Simulation summary

| formula | space group | case | functional | remark | Mo–C interatomic distance (3 closest C neighbours) [Å] | spring constant along the Mo–C axis for each of the 3 nearest C atoms [eV/Å²] | interatomic distance r(Mo–C) to the 4th closest C atom [Å] | Mo–C stretching force constant for the 4th nearest C atom [eV/Å²] |
|---|---|---|---|---|---|---|---|---|
| C | No. 227 | substitutional Mo (Mo_{C}), charge +1, 1 unpaired electron | r²SCAN | rough, as its electronic state depends on the k-points | 1.85 | 31.7 | 1.87 | 30.1 |